ZrHfO4 (space group P-4m2) (-2% biaxial strain in the (001) plane) was studied in AM05, where its energy relative to the unstrained cell equals 16.89 meV/atom and its mean in-plane stress, positive in tension equals -12.27 GPa. vacancy-ordered double perovskite cesium hexachloroplatinate(IV) (under biaxial strain of +0.75% in the (001) plane) was studied in CHGNet 0.3.0 (machine-learned potential), where its energy relative to the unstrained cell equals 0.163 meV/atom and its mean in-plane stress, positive in tension equals 0.104 GPa.